With r2SCAN, we obtain for cubic NiZn3 (Pm-3m) a DOS at the Fermi level of 0.34 per eV per atom.
Calculations on hexagonal ErOs2 (P6_3/mmc) with r2SCAN yield a DOS at the Fermi level of 1.01 per eV per atom.
Calculations on monoclinic Pd5Pt7 (C2/m) with r2SCAN yield a DOS at the Fermi level of 1.38 per eV per atom.
With r2SCAN, we obtain for hexagonal Ba5Au3 (P6_3/mcm) a DOS at the Fermi level of 0.78 per eV per atom.
With r2SCAN, we obtain for cubic BaMg2 (Fd-3m) a DOS at the Fermi level of 1.25 per eV per atom.
With r2SCAN, we obtain for trigonal MnTi3S6 (P-31c) a DOS at the Fermi level of 0.44 per eV per atom.
Calculations on monoclinic TiTa5C4 (C2/m) with r2SCAN yield a DOS at the Fermi level of 0.30 per eV per atom.
Calculations on orthorhombic YHfIr (Pnma) with r2SCAN yield a DOS at the Fermi level of 0.79 per eV per atom.
With r2SCAN, we obtain for cubic TaVRuAl (F-43m) a DOS at the Fermi level of 0.037 per eV per atom.
With r2SCAN, we obtain for orthorhombic Mg3Pt2Ga3 (Cmcm) a DOS at the Fermi level of 0.35 per eV per atom.
Calculations on SrMnAl11 (C2/m) with r2SCAN yield a DOS at the Fermi level of 0.39 per eV per atom.
With r2SCAN, we obtain for ScTi3Ir4 (P4/mmm) a DOS at the Fermi level of 0.85 per eV per atom.
With r2SCAN, we obtain for orthorhombic Pd8AgAl2 (Immm) a DOS at the Fermi level of 0.42 per eV per atom.
With r2SCAN, we obtain for hexagonal CaPd2Ga3 (P6/mmm) a DOS at the Fermi level of 0.34 per eV per atom.
Calculations on Ca2Ni5Zn5 (Pmmm) with r2SCAN yield a DOS at the Fermi level of 0.45 per eV per atom.
Calculations on tetragonal SrIr4In6 (I-42m) with r2SCAN yield a DOS at the Fermi level of 0.64 per eV per atom.